Simulation summary

PBEsol0 gives a neutral vacancy on the Si sublattice (VSi) (site 5 of 7) in ordered Ge0.125Si0.875 (Pm, #6) (32-site supercell) (remark: doubtful) a computed gap between filled and empty levels of 0.000 eV, a net spin moment of the cell of 0.248 μB and a largest spin moment on one atom of 0.014 μB.

PBE predicts that Ga substituting for Si (site 1 of 4) in Sn3Ge3Si4 (Imm2) (12.5% Ga) has a computed gap between filled and empty levels of 0.000 eV.

r2SCAN+D4 gives Br substituting for Te (3-fold site) in AuAgTe4 (P2/c) (1 in 16) a computed gap between filled and empty levels of 0.000 eV.

PBE0 predicts that Pb substituting for Ga in GaP (P3m1) (1 in 18) has a computed gap between filled and empty levels of 0.980 eV and a largest spin moment on one atom of 0.095 μB.

PBE0 gives a neutral vacancy on the Se sublattice (VSe) in ordered MoSSe0.5Te0.5 (P3m1, #156) (24-site supercell) a computed gap between filled and empty levels of 0.000 eV.

LAK gives a neutral vacancy on the Te sublattice (VTe) (site 8 of 8) in Ge2BiSb3Te8 (Pm, #6) (28-site supercell) a computed gap between filled and empty levels of 0.019 eV.

HSE06 gives neutral antisite As on the Br sublattice in Sn2KAsBr2 (P-6m2, hexagonal) (24 atoms per supercell) (remark: doubtful: the k-points may have missed a band edge, or a crossing of bands) a computed gap between filled and empty levels of 0.078 eV.

HSE03 predicts that a neutral vacancy on the Se sublattice (VSe) (6-fold site) in laitakarite (Bi4Se3) (R-3m, #166) (28-site supercell) has a computed gap between filled and empty levels of 0.137 eV.